DFT results

| formula | space group | system | method | remark | result |
|---|---|---|---|---|---|
| La4Mg3Sn | R-3m | - | r2SCAN+rVV10 | - | atomic volume 31 A^3/atom |
| Nb4WSi3 | I4/mcm | (321) surface | r2SCAN | - | specific surface energy 2.5 J/m2 |
| Gd2Ni2Al | Immm | - | r2SCAN | the magnetic order is undecided | net spin moment 0.0 μB per atom |
| Hf4ZnN3 | P63/mmc, No. 194 | - | r2SCAN | - | shear modulus μ 116 GPa; Young's modulus E 291 GPa |